| compound | space group | system | theory | remark | result |
|---|---|---|---|---|---|
| HfZrO4 | Pc | La on Zr's site, polar orthorhombic phase, Hf and Zr in alternate (001) planes, charge +1, spin 1, about C1 symmetry, nucleus: Hf with 7 O at 2.02 to 2.31 Å, 5.14 Å from the atom with the most spin | DD-PBE0 on HSE06 geometries | a lower, rearranged state exists; the defect's images may have set the spin's place; the isotropic part lacks core polarization | ¹⁷⁷Hf Fermi contact hyperfine interaction -12.2 MHz; axial hyperfine constant b of hafnium-177 with A∥ = a + 2b -0.52 MHz |
| gas-phase reaction Rh(iPr-amd)3 + H2 → RhH(iPr-amd)2 + HiPr-amd | - | iPr-amd: N,N'-diisopropylacetamidinato | r2SCAN-D4//PBE0-D3(BJ) | not checked against measurements; oxidative addition wasn't searched | Δ‡H (one step, 298 K, from separated reactants) 120.2 kJ/mol |
| Cl-modified W(110) (1.2 Cl nm⁻² added to the bare surface) | - | recoil ejection of Cl from the surface, kick along the outward normal to the Cl atom, which has 3 Cl-W bonds to the surface and is outermost, 0.85 nm² cell at 0 K | r²SCAN | - | mean length of its Cl-W bonds to the surface (before the kick) 2.56 Å; net Bader charge of the kicked chlorine atom prior to recoil -0.60 e; mean Bader charge on the bonded W neighbors before the kick 0.10 e |
| HF-induced Si–Si bond scission in the silicon model cluster SiH2(OH)–Si(OH)3 in the aqueous phase | - | 3 further explicit waters, etchant at 1 mol/L, associative path | PBE0-D3(BJ)/SMD//B3LYP-D4 | this method missed its lab check | effective activation Gibbs energy at 25 °C (maximum rise above the lowest preceding minimum, reactants and off-path minima included) 89.7 kJ/mol; log10 of the Eyring rate constant per bond (s⁻¹) at 25 °C and 1 M etchant -2.9 |
| hafnon (hafnium orthosilicate) | - | v_Hf, net spin 2 μB at charge +2 and 1 μB at charge +1, in a metastable form at charge +1 | HSE | - | (2+/+) defect level above the top of the valence band 0.75 eV; (2+/+) defect level below the bottom of the conduction band 6.49 eV |
| bulk CuI crystal | F-43m | etch reaction CuI(s) + pyridine(g) → CuI(py)(g) (py = pyridine) | rev-vdW-DF2//r2SCAN+rVV10 | only r2SCAN+rVV10 has a lab check's verdict | energy change of the overall reaction per etched atom 0.36 eV |
| bixbyite indium(III) oxide | Ia-3 | nearest-neighbor Al_In–C_O pair, in its lowest form at each charge | DD-r2SCAN | not checked against measurements | (4+/2+) defect level above the top of the valence band 2.73 eV; pressure coefficient of the (+4/+2) transition level relative to the valence band maximum -20 meV/GPa; pressure derivative of the (+4/+2) level depth below the conduction-band minimum 56 meV/GPa |
| underdense amorphous InGaZnO4 of density 4.75 g/cm³ | - | O atom (bonded to 2 In and 2 Zn; 3.16 Å from the defect) at interstitial H (charge -1; as H on metal; nearest metals Zn at 1.7 Å, In at 1.8 Å, Zn at 2.9 Å, In at 3.2 Å and Ga at 3.3 Å) | HSE06 on r2SCAN geometries | such values missed their lab check; a learned potential made the glass; usually not the lowest form at this charge | nuclear quadrupole coupling constant C_Q of ¹⁷O 1.65 MHz |